{"compound": "Cr2TaNbC4", "space_group": "P2/m", "method": "HSE06", "vL (polycrystal) [km s⁻¹]": 7.982, "polycrystalline shear wave velocity [km s⁻¹]": 4.946, "Debye temperature from elastic wave velocities [K]": 748.6}
{"compound": "AgPd4Sn", "space_group": "F-43m", "system": "same cell size and shape as AgCu4Sn", "method": "SevenNet-l3i5 (machine-learned potential)", "vL (polycrystal) [km s⁻¹]": 6.057, "polycrystalline shear wave velocity [km s⁻¹]": 2.007, "Debye temperature from elastic wave velocities [K]": 278.5}
{"compound": "ScCo2", "space_group": "Fd-3m", "method": "MACE-MPA-0 (machine-learned potential)", "vL (polycrystal) [km s⁻¹]": 5.668, "polycrystalline shear wave velocity [km s⁻¹]": 2.793, "Debye temperature from elastic wave velocities [K]": 390.6, "expt.": "Debye temperature 457 K (MgCu2 type, calorimetric, extrapolated to 0 K)"}
{"compound": "MnGa2Al6", "space_group": "P-62c", "method": "PBEsol", "vL (polycrystal) [km s⁻¹]": 6.492, "polycrystalline shear wave velocity [km s⁻¹]": 3.854, "Debye temperature from elastic wave velocities [K]": 511.6}